r²SCAN predicts that CaNiZn in No. 62 has a volume of 18.2 Å³/atom.